A two-dimensional crystal of Nb3ReSe8 (niobium rhenium selenide) (Cm, no. 8) (thickness 1 layer) was studied in HSE06+D3(BJ), where its net spin moment equals 0.17 μB per atom.
ZrTiO4 (zirconium titanium oxide) (P2_1, no. 4) was studied in PET-OMat-S (machine-learned potential), where its V/N equals 10.6 Å3/atom.
A two-dimensional crystal of WMoTe4 (tungsten molybdenum telluride) (Cmm2, no. 35) (N = 2 layers) was studied in rev-vdW-DF2 (remark: doubtful), where its electron effective mass m* equals 0.43 mₑ.
Ta substituting for W (site 1 of 2) in W3O8 (P2/c) (1 in 12) was studied in vdW-DF-cx, where its near-Fermi-level density of states (DOS, window half-width ≈ 0.4 eV) equals 0.383 states/eV per atom.
A neutral Na-on-Al antisite in Cs2NaAlF6 (Fm-3m) (40-atom cell) was studied in LDA, where its cell spin magnetic moment equals 2 μB and its highest spin moment of any atom equals 0.203 μB.
Within HISS, Ta4Ru (C2/m) is found to have a calculated Eg of 0.00 eV.
Within HSEsol, FrOsF6 (francium osmium fluoride) (R-3, no. 148) is found to have a calculated Eg of 3.50 eV.
Within GAM, a neutral hydrogen interstitial in Ca6MoO8 (calcium molybdenum oxide) (Fm-3m, no. 225) (vs. pure elements, 30 atoms/cell) (remark: doubtful: it includes the strain energy of another functional's geometry) is found to have a defect formation enthalpy ΔHf of 0.58 eV.
Within HSE06, NiCo2Ge2 (P-6m2) (remark: not the ground state) is found to have a calculated Eg of 0.00 eV.
A neutral zinc interstitial in CdZn3S3Te (R3m, no. 160) (32-atom simulation cell) was studied in HSE06, where its largest host-atom relaxation distance equals 1.454 Å.
The (11-20) surface of Ba6IrPt (R-3) (11.4 Å film) was studied in HSE06, where its WF equals 2.22 eV.
Zn2Pt19Ag15 (Cm) (middle pair) was studied in r2SCAN, where its unit cell dimension a equals 9.321 Å, its length of lattice vector b equals 8.369 Å, its cell parameter along the c axis equals 14.87 Å and its closest separation of the Zn atom pair equals 3.764 Å.
Within vdW-DF3-opt2, the (001) face of Zr2O (zirconium oxide) (P4_2/mnm, no. 136) (film 8.1 angstroms in thickness) is found to have a WF of 3.62 eV.
The (010) face of La2I5 (lanthanum iodide) (P2_1/m, no. 11) (film 8.6 angstroms in thickness) was studied in r2SCAN, where its ionization potential equals 3.65 eV.
A neutral titanium vacancy defect (site 3 of 4) in Ti5VC3 (titanium vanadium carbide) (Cmmm, no. 65) (36-atom simulation cell) was studied in vdW-DF2, where its near-Fermi-level density of states (DOS, window half-width ≈ 0.4 eV) equals 0.779 states/eV per atom.
intermetallic Sc5IrIn4 (110) (P4/mmm, no. 123) (film 8.9 angstroms in thickness) was studied in PBEsol (remark: doubtful: a missing or small moment may come from starting with too little spin, or none), where its highest spin moment of any atom equals 0.087 μB.
SnGeSe2Te2 (P1, no. 1) was studied in optB86b-vdW, where its electron effective mass m* equals 0.29 mₑ.
A thin film exposing the (0001) face of intermetallic NbAu4 (roughly 12 Å in thickness, a {111} face of the cubic parent, outermost gold substituted with mercury) was studied in PBEsol, where its mean distance to the closest neighbouring atom equals 2.869 Å, its z_max − z_min of the atomic positions equals 9.890 Å and its substituent–host NN distance in the slab equals 3.109 Å.
Within r2SCAN, YRu2GeC (Cmcm, no. 63) is found to have a unit cell dimension a of 3.866 Å, a length of lattice vector b of 11.09 Å and a cell parameter along the c axis of 7.256 Å.
Within HSE12s, a sheet of At (Cmce) (3 layers) is found to have an ionization potential of 6.15 eV.
Within PBEsol, an yttrium atom occupying a calcium lattice site (next to 3 Ag, 6 P and 3 Zn) in Ca3Ag2Zn2P4 (calcium silver zinc phosphide) (P-3m1, no. 164) (1-in-9 replacement) is found to have a near-Fermi-level density of states (DOS, window half-width ≈ 0.4 eV) of 0.218 states/eV per atom.
A sulfur atom occupying an oxygen lattice site in corundum-type V2O3 (R-3c, no. 167) (1-in-24 replacement) was studied in r2SCAN (remark: doubtful: the cells may be in different spin or electronic states, so their differences needn't come from the stated change), where its unit cell dimension a equals 5.002 Å, its cell parameter along the c axis equals 14.14 Å, its average distance from the impurity site to the 4 nearest atoms equals 2.229 Å and its relative change in volume per atom equals 1.871 %.
A neutral hafnium vacancy defect (site 7 of 7) in Hf7TaC6N2 (Cm, no. 8) (48-atom simulation cell) was studied in PBEsol, where its near-Fermi-level density of states (DOS, window half-width ≈ 0.4 eV) equals 0.192 states/eV per atom.
Within PBEsol, Co5MoSi4 (cobalt molybdenum silicide) (P4/mmm, no. 123) is found to have a near-Fermi-level density of states (DOS, window half-width ≈ 0.4 eV) of 0.688 states/eV per atom, a spin polarization around the Fermi energy of -1.62 % and a highest spin moment of any atom of 0.494 μB.
Within HSEsol, a zirconium atom occupying a titanium lattice site in TiS (titanium sulfide) (P6_3/mmc, no. 194) (1-in-18 replacement) is found to have a near-Fermi-level density of states (DOS, window half-width ≈ 0.4 eV) of 0.356 states/eV per atom.
Ga6PAs5 (P-4m2, no. 115) was studied in OFR2, where its calculated maximum bandgap in the neighbourhood of the Fermi energy equals 0.952 eV and its calculated E_gap (HOMO-LUMO) equals 0.952 eV.
Within HSE06, RbKCa2Sb2 (P4mm) is found to have a hole effective mass mh* harmonically averaged over directions of 2.273 mₑ.
Np4O4I3Br (I4mm, no. 107) was studied in rev-vdW-DF2, where its V/N equals 23.3 Å3/atom.
Within HSE06, the (110) face of SrTiF6 (strontium titanium fluoride) (Fm-3m, no. 225) (film 9.1 angstroms in thickness) is found to have an EA of 4.18 eV.
A neutral Y vacancy in LaYO3 (P-6m2) (30-atom cell) was studied in vdW-DF2, where its cell spin magnetic moment equals 3 μB and its highest spin moment of any atom equals 0.215 μB.
Within HSE06, CsAgBr3 (cesium silver bromide) (I4/mmm, no. 139) is found to have a calculated Eg of 0.00 eV.
Within PBEsol, intermetallic CaLa2CoBi (P4/mmm, no. 123) is found to have a near-Fermi-level density of states (DOS, window half-width ≈ 0.4 eV) of 0.608 states/eV per atom.